Computed values

compound & space group & system & functional & remark & result \\
\hline
orthorhombic LaCrSi$_{2}$ & Cmcm, orthorhombic & (101) surface plane & r2SCAN & - & surface energy γ 1.29 J m⁻² \\
monoclinic MnTi$_{23}$O$_{48}$ & Cm, monoclinic & - & r²SCAN+U & - & volume per atom 11.9 Å³ per atom \\
orthorhombic BiCuTe$_{2}$ & Pnma, orthorhombic & - & r²SCAN+D4 & - & shear modulus of elasticity 19 GPa; modulus of elasticity in tension 49 GPa \\
cubic CsPaS$_{3}$ & Pm$\bar{3}$m, cubic & - & r²SCAN+rVV10 & - & net magnetization 0.00 μB/atom \\
NaCuMgTe2 & P3m1 & - & HSEsol & - & net magnetization 0.00 μB/atom \\
trigonal KLa$_{2}$Te$_{3}$ & P$\bar{3}$m1, trigonal & - & r²SCAN+rVV10 & - & E$_{form}$ -1.77 eV per atom \\
tetragonal Mn$_{2}$GaO$_{6}$ & P4$_{2}$/mnm, tetragonal & - & r2SCAN & - & E$_{form}$ -1.81 eV per atom \\
orthorhombic LuNiSn & Pnma, orthorhombic & (101) surface plane & r2SCAN & - & adsorption energy of intact CH$_{4}$ (r²SCAN) -0.28 eV \\
B2 ScAl & Pm$\bar{3}$m, cubic & - & r2SCAN & - & net magnetization 0.00 μB/atom \\
trigonal Ni$_{9}$Pd$_{4}$SiTe$_{25}$ & P3, trigonal & - & r2SCAN & - & E$_{form}$ -0.23 eV per atom \\
CaCdHf2O6 & R-3 & - & r2SCAN & - & net magnetization 0.00 μB/atom \\
monoclinic BaSnAs$_{2}$ & C2/c, monoclinic & - & r2SCAN & - & volume per atom 32.0 Å³ per atom \\
rhombohedral HgOS & R$\bar{3}$m, rhombohedral & - & HSE06 & - & computed minimum direct band gap 3.11 eV \\
Zr2MoCN & P4/nmm & (001) surface & r2SCAN & - & r2SCAN-calculated hydrogen adsorption energy ΔE_H -0.24 eV \\
chalcopyrite MgGeSb$_{2}$ & - & (111) surface plane & r²SCAN+rVV10 & may be polar & surface energy γ 0.69 J m⁻² \\
monoclinic NiPtGeSi & P2$_{1}$/m, monoclinic & - & r2SCAN & - & net magnetization 0.00 μB/atom \\
monoclinic BeSi$_{16}$C$_{13}$N$_{2}$ & Pm, monoclinic & - & r2SCAN & - & volume per atom 10.5 Å³ per atom \\
L21 Ru$_{2}$TaGa & - & - & r2SCAN & - & volume per atom 14.5 Å³ per atom \\
cubic Ti$_{10}$Mo$_{6}$N$_{15}$ & Im$\bar{3}$m, cubic & - & r2SCAN & - & ρ$_{calc}$ 6.88 g cm⁻³; energy above the lowest-energy combination of other phases 37 meV atom⁻¹; energy of cohesion 6.31 eV per atom; density of states at the Fermi level 0.44 per eV per atom \\
monoclinic Sr$_{3}$Mg$_{4}$ON$_{4}$ & C2/m, monoclinic & - & r2SCAN & - & ρ$_{calc}$ 4.00 g cm⁻³; energy above the lowest-energy combination of other phases 31 meV atom⁻¹; energy of cohesion 4.04 eV per atom \\
Mg2Ti3Pt23 & Pmmm & - & r2SCAN & - & E$_{form}$ -0.61 eV per atom \\
Cu2B2SeS3 & C2 & - & HSE06 & - & computed minimum direct band gap 2.54 eV; computed band-gap energy (incl. SOC) 2.53 eV \\
RbGa4Ge & Pmn21 & - & r²SCAN+rVV10 & - & net magnetization 0.00 μB/atom \\
orthorhombic PdPtCuSi & Cmcm, orthorhombic & - & a learned potential, on a structure that the potential relaxed and DFT didn't & - & volume of the MLFF-optimized structure without DFT optimization 14.38 Å³ per atom; MLIP formation energy (MLIP-relaxed structure, no DFT relaxation) -0.411 eV per atom; energy relative to competing phases from a machine-learning potential, on a geometry optimized with the potential but not with DFT 145 meV atom⁻¹ \\